Calculated properties

With HSE06 hybrid DFT, we obtain for ZrTa<sub>2</sub>WC<sub>4</sub> (#160) a computed band gap of 0.00 eV. With HSE06 hybrid DFT, we obtain for the V<sub>Ga</sub><sup>0</sup> defect in Ir<sub>2</sub>ZnGa (#123) (32-atom supercell) a density of states within about 0.4 eV of the Fermi level of 0.257 states/eV per atom.